At the PBEsol on HSE06 geometries level, Li on Ga's site next to S on O's site in β-Ga2O3 (C2/m) (charge -1, spin 1/2, on the Ga site with 4 O at a mean 1.84 Å and the O site with 3 Ga at a mean 1.91 Å, about Cs symmetry, nucleus: S with 2 Ga at 2.30 Å and 1 Li at 2.37 Å, part of the defect and with the most spin) (remark: this charge is never the stable one; the isotropic part lacks core polarization) shows an isotropic hyperfine parameter a for ³³S of 18.0 MHz and a ³³S anisotropic hf interaction constant b (A_parallel = a_iso + 2b) of 62.8 MHz.
At the r2SCAN on HSE06 geometries level, sulfur incorporated on the nitrogen sublattice adjacent to titanium incorporated on the aluminum sublattice (S_N–Ti_Al) in w-AlN (charge 0, spin 1, about C3v symmetry, nucleus: S with 3 Al at 2.20 Å and 1 Ti at 2.35 Å, part of the defect, 2.35 Å from the atom with the most spin) (remark: the isotropic part lacks core polarization) shows an isotropic hyperfine parameter a for ³³S of -9.40 MHz and a ³³S anisotropic hf interaction constant b (A_parallel = a_iso + 2b) of -0.23 MHz.
At the DFT-HSE06 level, oxygen incorporated on the carbon sublattice adjacent to sulfur incorporated on the carbon sublattice (O_C–S_C) in 4H-SiC (4H polytype, charge +1, spin 1/2, on the hexagonal site of C and the hexagonal site of C, about C1 symmetry, nucleus: S with 4 Si at 2.15 to 2.48 Å, part of the defect, 3.61 Å from the atom with the most spin) (remark: probably depends on the cell's size; sensitive to the k-mesh; the isotropic part lacks core polarization) shows an isotropic hyperfine parameter a for ³³S of 3.25 MHz and a ³³S anisotropic hf interaction constant b (A_parallel = a_iso + 2b) of 1.39 MHz.
At the r2SCAN on HSE06 geometries level, sulfur incorporated on the oxygen sublattice (S_O) in ordered Hf0.5Zr0.5O2 (Pc, monoclinic) (polar orthorhombic phase, Hf and Zr in alternate (001) planes, charge -1, spin 1/2, on the O site with 1 Hf and 2 Zr at a mean 2.11 Å, about C1 symmetry, nucleus: S with 2 Zr at 2.37 to 2.41 Å, 2 Hf at 2.47 to 3.00 Å and 2 O at 2.62 to 2.72 Å, part of the defect, 2.37 Å from the atom with the most spin) (remark: the isotropic part lacks core polarization) shows an isotropic hyperfine parameter a for ³³S of -3.37 MHz and a ³³S anisotropic hf interaction constant b (A_parallel = a_iso + 2b) of -0.17 MHz.